Simulation summary

1. Al-terminated θ-CuAl₂(001) surface with one Al atom at 2.3 Å depth replaced by Ir: rev-vdW-DF2 height of Ir above the clean surface's top atoms -2.56 Å, displacement of Ir from the lattice site 0.45 Å, distance from Ir to the nearest Al 2.47 Å, distance from Ir to the nearest Cu 2.66 Å, Bader charge of Ir -2.34 e, largest displacement of a host atom 0.47 Å